At the r²SCAN level, SmCuSn (space group P6$_{3}$/mmc, no. 194) shows a density of states at the Fermi level with spin-orbit coupling of 0.26 per eV per atom.

According to r²SCAN, Y$_{3}$Zr$_{3}$Rh$_{9}$Si$_{2}$ (space group P$\bar{6}$2m, no. 189) has an Y 4d projected DOS at the Fermi level (states/eV per Y atom) of 0.23, a Zr 4d projected DOS at the Fermi level (states/eV per Zr atom) of 0.23, a Rh 4d projected DOS at the Fermi level (states/eV per Rh atom) of 0.21 and a Si 3p projected DOS at the Fermi level (states/eV per Si atom) of 0.19.

At the r²SCAN level, Pd$_{4}$PtZn$_{5}$ (space group P4/mmm, no. 123) (remark: metallic, and in good metals electrons carry most of the heat) shows a B/G of 2.62, a v$_{l}$ of 4.75 km/s, a transverse speed of sound of 2.39 km/s, an average sound velocity of 2.68 km/s, a characteristic Debye temperature Θ of 331 K and a κ$_{L}$,min of 0.91 W/mK.

At the r²SCAN level, Ni5InSe (space group P4/mmm) (remark: metallic, and in good metals electrons carry most of the heat) shows a B/G of 3.28, a v$_{l}$ of 5.08 km/s, a transverse speed of sound of 2.37 km/s, an average sound velocity of 2.66 km/s, a characteristic Debye temperature Θ of 338 K and a κ$_{L}$,min of 0.99 W/mK.